Calculated properties

Task: estimate the DFT-PBEsol result for iridium-site vanadium in CsCl-type IrAl (1 in 16).
Answer: substitution energy 1.38 eV

Task: estimate the MACE-MPA-0 (machine-learned potential) result for Cd3SSe2 in Cc, no. 9.
Answer: ΔEf -0.64 eV/atom